Simulation summary

When RuIrGeSi (space group P4mm, no. 99) is calculated with DFT (PBEsol), the atomic volume is 13.4 Å^3/atom.